First-principles data

Sc2Co2Si(100) surface (Immm, orthorhombic), 3.8 Å thick film by TM (remark: doubtful: it includes the strain energy of another functional's geometry) -> surface energy per unit area 2.13 J/m²
Ba3In2Sb4 (C2/m, monoclinic) by MACE-MPA-0 (machine-learned potential) -> formation energy per atom -0.74 eV/atom